Simulation summary

| compound | method | activation barrier from the adsorbed reactant [eV] | energy of the transition state relative to the gas-phase reactant [eV] |
|---|---|---|---|
| CH₃CH₂NHCH₃(ads) → CH₃NHCH₂CH₂(ads) + H(ads) on NiSi(111) with mixed Ni/Si termination | RPBE//rev-vdW-DF2 | 1.62 | 0.95 |